Formula, Symmetry, System, Functional, Remark, Result
orthorhombic BeP2Sr2, Cmc2_1, "neutral beryllium self-interstitial, 30-atom cell, chemical potentials of the pure elements", HSE, doubtful: it includes the strain energy of another functional's geometry, defect formation energy 1.49 eV
Ta2VFe, Fm-3m, "(110) surface, 8.7 Å film", MS0, -, DOS near EF (about ±0.2 eV) 0.952 states/eV per atom
monoclinic Ge7Mo3SiTa, Pm, "substitutional tungsten impurity at the molybdenum site (next to 9 Ge), 1/6 substitution", r2SCAN+SOC, doubtful: it includes the strain energy of another functional's geometry, energy of substitution 0.66 eV
tetragonal C2HfN2Ti3, P4/mmm, "substitutional molybdenum impurity at the titanium site (next to 4 C and 2 N), 1/12 substitution", r²SCAN, -, DOS near EF (about ±0.4 eV) 0.314 states/eV per atom